First-principles data

PBEsol ΔSCF on HSE06 geometries gives a Ge atom (bonded to 1 Si at 2.41 Å and 2 Ge at 2.46 to 2.52 Å; 2.1 Å from the defect's centre; 6.2 Å into the Si0.5Ge0.5 from the interface) at a Si vacancy (charge -1; spin moment 1 μB; 4.9 Å into the Si0.5Ge0.5 from the interface) in a stack of pseudomorphic Si0.5Ge0.5 layer on the Si(001) substrate (remark: atoms' shifts narrowly missed their lab check; one small model of the interface; the mean of any spin-split line) a Ge 2p chemical shift relative to the same atom in the absence of the defect of -0.66 eV.